Ir3Sn4I2 in P-3m1, No. 164 by r2SCAN meta-GGA => magnetic moment 0.0 μB/atom
Ni7Si in Fm-3m, No. 225 by r2SCAN meta-GGA => magnetic moment 0.5 μB/atom
NaBaAgSiO4 in P-42_1m, No. 113 by r2SCAN meta-GGA => magnetic moment 0.0 μB/atom
LaFe2AsN in Cmcm, No. 63 by r2SCAN meta-GGA => magnetic moment 0.0 μB/atom
LuScAl in P4mm, No. 99 by r2SCAN meta-GGA (remark: the magnetic order is undecided) => magnetic moment 0.0 μB/atom
Ta13W6Pb in I4/mmm, No. 139 by r²SCAN+rVV10 => magnetic moment 0.0 μB/atom
BaPd2Pt6HgSi8 in P1, No. 1 by r2SCAN meta-GGA => magnetic moment 0.0 μB/atom
BaVReO7 in P2_1, No. 4 by r2SCAN meta-GGA => magnetic moment 0.0 μB/atom
K3MoO5 in R-3m by r2SCAN meta-GGA => magnetic moment 0.0 μB/atom
KVO3 in Pbcn, No. 60 by r2SCAN meta-GGA => magnetic moment 0.0 μB/atom
MgZr2Cu2 in P4/mbm, No. 127 by GGA-PBEsol => magnetic moment 0.0 μB/atom
KNaBa3Al6O12 in R-3m, No. 166 by r2SCAN meta-GGA => magnetic moment 0.0 μB/atom
CaC2 in R-3m, No. 166 by r²SCAN+rVV10 => magnetic moment 0.0 μB/atom
ScNbO4 in Cmcm by r2SCAN meta-GGA => magnetic moment 0.0 μB/atom
CsCaSb in P4/nmm, No. 129 by r²SCAN+rVV10 => magnetic moment 0.0 μB/atom
Zn2GaAsS2 in Imm2, No. 44 by r2SCAN meta-GGA => magnetic moment 0.0 μB/atom
VAl12 in P6_3/m, No. 176 by r2SCAN meta-GGA => magnetic moment 0.2 μB/atom
HfTaMn2Co4Sb4 in I-4, No. 82 by r2SCAN meta-GGA => magnetic moment 0.6 μB/atom
CaNi8Zn4 in I4/mmm, No. 139 by r2SCAN meta-GGA => magnetic moment 0.0 μB/atom
Y3AlSi5ON10 in P2, No. 3 by r²SCAN0 => magnetic moment 0.0 μB/atom
CsLaTh2O6 in P6_3/mmc, No. 194 by HSE06 hybrid DFT => magnetic moment 0.0 μB/atom
Ag2PdCl4 in Cmce, No. 64 by r²SCAN+rVV10 => magnetic moment 0.0 μB/atom
SrMn3GaAl7Te16 in P1, No. 1 by HSE06 hybrid DFT (remark: the magnetic order is undecided) => magnetic moment 0.2 μB/atom
Sc12Hf11WN24 in P-6m2, No. 187 by r2SCAN meta-GGA => magnetic moment 0.0 μB/atom